We ran r2SCAN with HSE06 band edges on N incorporated on the O sublattice (N_{O}) in RhBa4SbO8 (space group Cmmm) (crystallographic site 8o, (x, y, z) = (0.25, 0, 0.26)) and found that its transition level ε(1+/0) measured from the VBM is 0.97 eV, its transition level ε(1+/0) measured down from the CBM is 0.87 eV, its transition level ε(0/1−) measured from the VBM is 1.60 eV and its transition level ε(0/1−) measured down from the CBM is 0.24 eV.